HSE06 predicts that the complex formed by lanthanum incorporated on the hafnium sublattice and a hydrogen interstitial in monoclinic HfO2 in P21/c, monoclinic (M_tot = 1 μ_B at q = -1, M_tot = 0 μ_B at q = -2, metastable state at q = -1) (remark: one charge is never the lowest (negative U); such values missed their lab check) has an E_rel (q = -1, from the q = -2 geometry) of 1.57 eV, a Huang–Rhys factor S for relaxation in charge state -1 from the geometry of charge state -2 of 59, a ħω_eff, charge state q = -1, along the -1/-2 configuration coordinate of 23 meV, an E_rel (q = -2, from the q = -1 geometry) of 2.07 eV, a Huang–Rhys factor S for relaxation in charge state -2 from the geometry of charge state -1 of 64 and a ħω_eff, charge state q = -2, along the -1/-2 configuration coordinate of 29 meV. DD-r2SCAN predicts that chromium incorporated on the silicon sublattice in 4H-SiC in P63mc, hexagonal (Si(k) site, total magnetization 2 μ_B (q = 0) and 3 μ_B (q = -1)) (remark: such values missed their lab check) has an E_rel (q = 0, from the q = -1 geometry) of 0.41 eV, a Huang–Rhys factor S for relaxation in charge state 0 from the geometry of charge state -1 of 5.4, a ħω_eff, charge state q = 0, along the 0/-1 configuration coordinate of 68 meV, an E_rel (q = -1, from the q = 0 geometry) of 0.41 eV, a Huang–Rhys factor S for relaxation in charge state -1 from the geometry of charge state 0 of 5.5 and a ħω_eff, charge state q = -1, along the 0/-1 configuration coordinate of 67 meV.